Simulation summary

## KBaBO3 [C2/m]
PBEsol results
Θ_D (elastic): 309.2 K

## monoclinic LuGaNb2O8 [Cm]
r2SCAN+D3(BJ)-ATM results
electron band mass: 1.30 m₀

## monoclinic GaAlO3 [Cm]
PBEsol results
remark: doubtful: it relaxed to a cell whose proportions differ from the given one's by over 8%
atomic volume: 13.2 Å³ per atom

## rhombohedral Y2Se3 [R-3c]
HSE06 results
electron band mass: 0.83 m₀